Calculated properties

We ran DD-PBE0 on HSE06 geometries on the N_O–F_O pair in bixbyite indium(III) oxide (charge +1, spin 1/2, about C1 symmetry, nucleus: In with 5 O at 2.13 to 2.26 Å and 1 N at 2.20 Å, 2.2 Å from the atom with the most spin) and found that its e²Qq/h of ¹¹⁵In is -86.7 MHz and its Voronoi atomic spin population ρ is -0.006 electrons.